RPBE//rev-vdW-DF2 predicts that the step in which adsorbed RuF₅ and adsorbed Si react to give adsorbed RuF₄ and adsorbed SiF on Ru(0001) (remark: this method puts whole depositions too far uphill) has a reaction energy (each species adsorbed separately) of -1.71 eV.